{"compound": "the reaction RhH(PF3)2* → Rh(PF3)2* + H* on Si-terminated MnP-type RhSi(011) (axes b < a < c)", "method": "r2SCAN+rVV10//rev-vdW-DF2", "remark": "this method puts whole depositions too far uphill", "ΔE_rxn (species adsorbed separately) [eV]": -0.12}
{"compound": "Ge(100)-(2×1), with one Br on each dimer atom", "system": "etch step (*Ge)GeBr3 → *GeBr + GeBr2(g) (GeBr2 leaving; once the site has reacted with 2 Br2), 1.28 nm² cell", "method": "rev-vdW-DF2//r2SCAN+rVV10", "remark": "r2SCAN+rVV10 missed its lab check on desorption; includes the strain of a crowded layer; may include the relief of strain in an etched pit; other bonds change too", "ΔE_rxn (to separated products) [eV]": -0.33, "desorption energy of the gas-phase product [eV]": 0.40}
{"compound": "EtCp–SiH2 bond cleavage in adsorbed cyclo[C(CH2CH3)(SiH2)CHCHCHCH] on Si-terminated CoSi2(111) (both fragments adsorbed)", "method": "harmonic transition-state theory on rev-vdW-DF2", "remark": "this method missed its lab check on barriers", "log10 of the forward rate coefficient in s⁻¹ at 200 °C": 8.4, "log10 of the forward rate coefficient in s⁻¹ at 300 °C": 9.2, "log10 of the forward rate coefficient in s⁻¹ at 400 °C": 9.8, "300 °C reverse rate constant per site at unit coverages, log10(k/s⁻¹)": 4.9}
{"compound": "an isolated pair of neutral C and Tc atoms", "system": "lowest electronic state found, relative to the separate atoms", "method": "scalar-relativistic Hartree-Fock", "remark": "not checked against measurements", "interatomic potential at 0.15 Å [eV]": 8538.1, "interatomic potential at 0.2 Å [eV]": 5027.5, "interatomic potential at 0.25 Å [eV]": 3226.3, "interatomic potential at 0.3 Å [eV]": 2127.4, "interatomic potential at 0.35 Å [eV]": 1446.6, "interatomic potential at 0.4 Å [eV]": 1015.4}